Compound  Symmetry  Case  Method  Remark  Result
monoclinic SbAsTe3  P2_1/m  -  HSE06 hybrid DFT  without spin-orbit coupling  calculated band gap 0.2 eV
monoclinic KBa3Sn5SbO16  P2_1/m  temperature: 300  r2SCAN meta-GGA  -  lattice thermal conductivity in its best direction at 300 K by the Boltzmann equation in r2SCAN 5.10 W/(m K); mean lattice thermal conductivity with one isotope of each element at 300 K by the Boltzmann equation in r2SCAN 3.54 W/(m K); share of the heat-carrying phonons' scattering that is by four-phonon collisions at 300 K by the Boltzmann equation in r2SCAN 4.7 %; free path beyond which half of the heat is carried at 300 K by the Boltzmann equation in r2SCAN 36.8 nm; lattice thermal conductivity along a at 300 K by the Boltzmann equation in r2SCAN 1.93 W/(m K); lattice thermal conductivity along b at 300 K by the Boltzmann equation in r2SCAN 3.82 W/(m K)
monoclinic Na2Ge3P3  C2/m  -  r2SCANh  -  volume 24 Å³ per atom
rhombohedral Ag3Au3Ge10P12  R3m  -  r2SCAN meta-GGA  -  density 6.06 g/cm³; energy above competing phases 29 meV/atom; cohesive energy 3.57 eV/atom
monoclinic InGa3N4  Cm  -  r2SCAN meta-GGA  -  lattice thermal conductivity in its best direction at 300 K by the Boltzmann equation in r2SCAN 94.55 W/(m K)
tetragonal PdCrNbO6  P-42_1m  -  r2SCAN meta-GGA  -  formation energy -1.9 eV per atom
Sc2VMoC4  R-3m  -  r2SCAN meta-GGA  -  calculated band gap 0.0 eV
orthorhombic RbWSbO6  Ima2  -  r2SCAN meta-GGA  -  volume 15 Å³ per atom
rhombohedral NaBiTeSe  R-3m  -  AMSET without the carriers' screening of phonons (r2SCAN's bands fitted to HSE06's, with spin-orbit coupling)  -  mobility of holes at 900 K by AMSET 2 cm²/(V s); peak power factor with holes at 900 K by AMSET 15.0 μW/(cm K²); Seebeck coefficient with 10¹⁹ holes per cm³ at 900 K by AMSET 605 μV/K; peak figure of merit with holes at 900 K for an assumed lattice 1.01; mobility of holes at 900 K by AMSET along the second-best axis 2 cm²/(V s); rate at which polar phonons scatter holes in the pure crystal at 900 K 506.4 per ps
rhombohedral Al2B5  R-3m  -  r2SCAN meta-GGA  -  net magnetic moment 0.0 μB per atom
rhombohedral SrNi2As  R-3m  (0001) surface, nonmagnetic calculation  DFT (PBEsol)  -  surface energy 1.0 J/m²
K2MgS2  Ibam  -  HSE06 hybrid DFT  -  net magnetic moment 0.0 μB per atom